{"formula": "Cu3Pt", "sg": "Pm-3m, #221", "case": "(111) surface, 8.5 Å thick film", "xc": "r²SCAN", "surface energy [J/m2]": 1.6}
{"formula": "C2Sc2V", "sg": "C2/c, #15", "case": "(010) surface, 9.7 Å thick film", "xc": "r²SCAN", "surface energy [J/m2]": 2.2}
{"formula": "Ag2SSnTe2", "sg": "Cmc21, #36", "case": "(100) surface, 13.2 Å thick film", "xc": "PET-OMat-S (machine-learned potential)", "surface energy [J/m2]": 0.1}
{"formula": "NaReO4 (sodium perrhenate)", "sg": "I41/a, #88", "case": "(101) surface, 9.8 Å thick film", "xc": "PBEsol", "surface energy [J/m2]": 0.2}
{"formula": "PScZr2", "sg": "Cmcm, #63", "case": "(010) surface, 10.4 Å thick film", "xc": "PET-MAD-S 1.6 (machine-learned potential)", "surface energy [J/m2]": 1.6}
{"formula": "Ga3Ti4V", "sg": "I4/mcm, #140", "case": "(100) surface, 10.0 Å thick film", "xc": "PBEsol", "surface energy [J/m2]": 2.3}
{"formula": "As2In5N2P", "sg": "Imm2, #44", "case": "(100) surface, 7.8 Å thick film", "xc": "mBEEF", "remark": "doubtful: it includes the strain energy of another functional's geometry", "surface energy [J/m2]": 0.5}
{"formula": "As3Ga5NP", "sg": "Cm, #8", "case": "(010) surface, 5.7 Å thick film", "xc": "PBEsol", "surface energy [J/m2]": 0.7}
{"formula": "Au8Al", "sg": "I4/mmm", "case": "(101) surface, 14.4 Å film", "xc": "BEEF-vdW", "remark": "doubtful: it includes the strain energy of another functional's geometry", "surface energy [J/m2]": 0.9}
{"formula": "Al3CuGa2Y3", "sg": "P-62m, #189", "case": "(10-10) surface, 17.9 Å thick film", "xc": "r2SCAN+rVV10", "surface energy [J/m2]": 1.5}
{"formula": "AsN2S2Y6", "sg": "C2/m, #12", "case": "(110) surface, 10.6 Å thick film", "xc": "HSE06", "remark": "doubtful: it includes the strain energy of another functional's geometry", "surface energy [J/m2]": 1.0}
{"formula": "Mg2Pd3Sb", "sg": "P-3m1, #164", "case": "(11-20) surface, 9.1 Å thick film", "xc": "r2SCAN+D3(BJ)", "surface energy [J/m2]": 1.2}
{"formula": "LaSF (lanthanum fluorosulfide)", "sg": "P-6m2, #187", "case": "(11-20) surface, 12.3 Å thick film", "xc": "PBEsol", "surface energy [J/m2]": 0.9}
{"formula": "Ga2S2Te", "sg": "Cc, #9", "case": "(010) surface, 10.4 Å thick film", "xc": "r²SCAN", "surface energy [J/m2]": 0.6}
{"formula": "AlMg5Pt6", "sg": "Immm, #71", "case": "(001) surface, 18.7 Å thick film", "xc": "PBEsol", "surface energy [J/m2]": 1.6}
{"formula": "Hg3Se4Sn", "sg": "I-42m, #121", "case": "(100) surface, 6.3 Å thick film", "xc": "PBEsol", "surface energy [J/m2]": 0.3}